We ran HLE16 on CaZrSi2O7 (C2) (remark: doubtful) and found that its direction-averaged hole mass m$_h$ (harmonic mean) is 3.656 m_e.